r²SCAN predicts that an O vacancy (charge +1; the missing O was bonded to 2 In, 1 Ga and 1 Zn; nearest metals Zn at 1.7 Å, Ga at 1.9 Å, In at 2.3 Å, In at 2.7 Å and Zn at 3.8 Å) in InGaZnO4 in a low-density amorphous state at 5.53 g/cm³ (remark: not checked against measurements; a learned potential made the glass; this form is never the stable one in HSE06) has an rms EPR linewidth ΔB_rms (whole pattern, In, Ga and H hyperfine structure) of 11.5 mT, an rms EPR linewidth ΔB_rms (whole pattern, In, Ga and H hyperfine structure, top-contributing nucleus left out) of 9.4 mT and a fractional spin participation ratio in a supercell of approximately 170 atoms of 0.047.
LAK on r2SCAN geometries predicts that an O vacancy (charge +1; the missing O was bonded to 3 In; nearest metals In at 1.8 Å, In at 2.3 Å, In at 2.7 Å, In at 3.8 Å and In at 3.9 Å) in amorphous multicomponent oxide with In, Ga and Zn cations in a mole ratio of 4:1:1 (remark: not checked against measurements; a learned potential made the glass; it may ionize in a larger cell; this form is never the stable one in HSE06) has an rms EPR linewidth ΔB_rms (whole pattern, In, Ga and H hyperfine structure) of 213.9 mT, an rms EPR linewidth ΔB_rms (whole pattern, In, Ga and H hyperfine structure, top-contributing nucleus left out) of 127.8 mT and a fractional spin participation ratio in a supercell of approximately 170 atoms of 0.081.
HSE06 on r2SCAN geometries gives an O vacancy (charge +1; the missing O was bonded to 1 In, 1 Ga and 2 Zn; nearest metals Ga at 1.7 Å, Zn at 1.8 Å, Zn at 2.0 Å, In at 2.6 Å and Zn at 3.3 Å) in amorphous multicomponent oxide with In, Ga and Zn cations in a mole ratio of 5:1:6 (remark: not checked against measurements; a learned potential made the glass; this form is never the stable one in HSE06) an rms EPR linewidth ΔB_rms (whole pattern, In, Ga and H hyperfine structure) of 24.7 mT, an rms EPR linewidth ΔB_rms (whole pattern, In, Ga and H hyperfine structure, top-contributing nucleus left out) of 5.7 mT and a fractional spin participation ratio in a supercell of approximately 160 atoms of 0.071.
r²SCAN predicts that an O vacancy holding one H (charge 0; as H on metal; the missing O was bonded to 2 Ga; nearest metals Ga at 1.2 Å, Ga at 2.2 Å, Ga at 3.2 Å, Ga at 3.5 Å and Ga at 3.5 Å) in amorphous Ga2O3 (a-Ga2O3) (remark: not checked against measurements; a learned potential made the glass; this form is never the stable one in HSE06) has an rms EPR linewidth ΔB_rms (whole pattern, In, Ga and H hyperfine structure) of 61.2 mT, an rms EPR linewidth ΔB_rms (whole pattern, In, Ga and H hyperfine structure, top-contributing nucleus left out) of 11.1 mT and a fractional spin participation ratio in a supercell of approximately 180 atoms of 0.025.
HSE06 on r2SCAN geometries gives an O vacancy holding one H (charge 0; as H on metal; the missing O was bonded to 3 Ga; nearest metals Ga at 1.8 Å, Ga at 1.8 Å, Ga at 2.4 Å, Ga at 3.4 Å and Ga at 3.5 Å) in amorphous indium-gallium oxide (1:5 In:Ga) (remark: not checked against measurements; a learned potential made the glass; this form is never the stable one in HSE06) an rms EPR linewidth ΔB_rms (whole pattern, In, Ga and H hyperfine structure) of 192.9 mT, an rms EPR linewidth ΔB_rms (whole pattern, In, Ga and H hyperfine structure, top-contributing nucleus left out) of 43.5 mT and a fractional spin participation ratio in a supercell of approximately 180 atoms of 0.042.
LAK on r2SCAN geometries gives an O vacancy (charge +1; the missing O was bonded to 2 Ga and 1 Zn; nearest metals Ga at 1.8 Å, Ga at 1.9 Å, Zn at 2.6 Å, Ga at 3.5 Å and Ga at 3.8 Å) in amorphous gallium-zinc oxide (1:1 Ga:Zn) (remark: not checked against measurements; a learned potential made the glass; this form is never the stable one in HSE06) an rms EPR linewidth ΔB_rms (whole pattern, In, Ga and H hyperfine structure) of 55.8 mT, an rms EPR linewidth ΔB_rms (whole pattern, In, Ga and H hyperfine structure, top-contributing nucleus left out) of 25.9 mT and a fractional spin participation ratio in a supercell of approximately 160 atoms of 0.052.
HSE06 on r2SCAN geometries predicts that interstitial H (charge 0; as H on metal; nearest metals Zn at 1.8 Å, Zn at 2.0 Å, In at 2.3 Å, In at 3.0 Å and Zn at 3.1 Å) in amorphous In-Zn oxide (In:Zn = 1:3) (remark: not checked against measurements; a learned potential made the glass; the structure isn't a minimum in HSE06; this form is never the stable one in HSE06) has an rms EPR linewidth ΔB_rms (whole pattern, In, Ga and H hyperfine structure) of 21.1 mT, an rms EPR linewidth ΔB_rms (whole pattern, In, Ga and H hyperfine structure, top-contributing nucleus left out) of 12.6 mT and a fractional spin participation ratio in a supercell of approximately 150 atoms of 0.038.
r²SCAN gives an O vacancy holding one H (charge 0; as H on metal; the missing O was bonded to 1 In, 1 Ga and 1 Zn; nearest metals Zn at 1.9 Å, Ga at 1.9 Å, In at 2.2 Å, Ga at 3.3 Å and Ga at 3.8 Å) in amorphous In-Ga-Zn oxide (In:Ga:Zn = 3:2:1) (remark: not checked against measurements; a learned potential made the glass; this form is never the stable one in HSE06) an rms EPR linewidth ΔB_rms (whole pattern, In, Ga and H hyperfine structure) of 293.9 mT, an rms EPR linewidth ΔB_rms (whole pattern, In, Ga and H hyperfine structure, top-contributing nucleus left out) of 192.0 mT and a fractional spin participation ratio in a supercell of approximately 170 atoms of 0.053.
LAK on r2SCAN geometries predicts that an O vacancy (charge +1; the missing O was bonded to 1 In and 2 Ga; nearest metals Ga at 1.8 Å, Ga at 2.0 Å, In at 2.3 Å, Ga at 3.4 Å and Zn at 3.6 Å) in amorphous In-Ga-Zn oxide (In:Ga:Zn = 2:3:1) (remark: not checked against measurements; a learned potential made the glass; this form is never the stable one in HSE06) has an rms EPR linewidth ΔB_rms (whole pattern, In, Ga and H hyperfine structure) of 80.4 mT, an rms EPR linewidth ΔB_rms (whole pattern, In, Ga and H hyperfine structure, top-contributing nucleus left out) of 14.6 mT and a fractional spin participation ratio in a supercell of approximately 170 atoms of 0.041.
LAK on r2SCAN geometries gives an O vacancy holding one H (charge 0; as H on metal; the missing O was bonded to 1 Ga and 3 Zn; nearest metals Zn at 1.4 Å, Ga at 1.8 Å, Ga at 3.2 Å, Zn at 3.4 Å and Ga at 3.6 Å) in amorphous multicomponent oxide with In, Ga and Zn cations in a mole ratio of 1:3:2 (remark: not checked against measurements; a learned potential made the glass; this form is never the stable one in HSE06) an rms EPR linewidth ΔB_rms (whole pattern, In, Ga and H hyperfine structure) of 63.6 mT, an rms EPR linewidth ΔB_rms (whole pattern, In, Ga and H hyperfine structure, top-contributing nucleus left out) of 3.8 mT and a fractional spin participation ratio in a supercell of approximately 170 atoms of 0.039.
HSE06 on r2SCAN geometries gives an O vacancy holding one H (charge 0; as H on metal; the missing O was bonded to 2 In and 1 Ga; nearest metals Ga at 1.6 Å, In at 1.8 Å, In at 3.2 Å, Ga at 3.2 Å and Zn at 3.5 Å) in amorphous In-Ga-Zn oxide (In:Ga:Zn = 2:1:2) (remark: not checked against measurements; a learned potential made the glass; this form is never the stable one in HSE06) an rms EPR linewidth ΔB_rms (whole pattern, In, Ga and H hyperfine structure) of 578.6 mT, an rms EPR linewidth ΔB_rms (whole pattern, In, Ga and H hyperfine structure, top-contributing nucleus left out) of 8.0 mT and a fractional spin participation ratio in a supercell of approximately 160 atoms of 0.030.
r²SCAN gives an O vacancy (charge +1; the missing O was bonded to 4 In; nearest metals In at 2.2 Å, In at 2.3 Å, In at 2.4 Å, In at 2.5 Å and In at 3.2 Å) in amorphous multicomponent oxide with In, Ga and Zn cations in a mole ratio of 4:2:3 (remark: not checked against measurements; a learned potential made the glass; it may ionize in a larger cell; this form is never the stable one in HSE06) an rms EPR linewidth ΔB_rms (whole pattern, In, Ga and H hyperfine structure) of 157.5 mT, an rms EPR linewidth ΔB_rms (whole pattern, In, Ga and H hyperfine structure, top-contributing nucleus left out) of 91.9 mT and a fractional spin participation ratio in a supercell of approximately 170 atoms of 0.183.